Computed values

| formula | case | theory | remark | theoretical average energy of the next-to-lowest dopant band within the band gap, referenced to the valence-band maximum [eV] | theoretical second-lowest in-gap impurity band bottom above the VBM [eV] | theoretical top of the second-lowest impurity-state band lying in the gap relative to the valence band maximum [eV] | electron occupancy of the next-to-lowest impurity band in the gap [%] | percentage of the second-lowest gap impurity band residing on the P atom [%] | fraction on the neighbours of P of the second-lowest impurity band in the gap [%] |
|---|---|---|---|---|---|---|---|---|---|
| β-Ga2O3 (C2/m) with P on 8.33% of the Ga sites (3.2×10²¹ cm⁻³) | periodic array of neutral dopants, site beside 4 O, at the undoped r2SCAN lattice, site symmetry m, no spin-orbit coupling | HSE06 on r2SCAN geometries | not checked against measurements; another form is close in energy, and other methods may prefer it | 2.14 | 1.81 | 2.30 | 100 | 33 | 27 |